With PBE, we obtain for Ru substituting for Nb in K2TaNbO6 in P4/mmm (1 in 4) a cell length a of 4.013 Å, a unit-cell parameter c of 8.026 Å, a mean dopant-site bond length (CN = 6) of 1.987 Å and a per-atom volume change ΔV/V0 of -0.919 %.
Calculations on ScGaAl2O6 in R3 with r2SCAN (remark: doubtful) yield a directionally averaged hole effective mass (harmonic mean) of 4.403 m_e.
With MACE-MPA-0+D3(BJ) (machine-learned potential), we obtain for a sheet of BiSbTe3 in R3m (1 layer) an energy of cleavage of 0.5 J m⁻².
Calculations on BiBaO₂Cl(100) in Cmcm (11.6 Å thick layer) with PBE yield an electron affinity χ of 4.1 eV.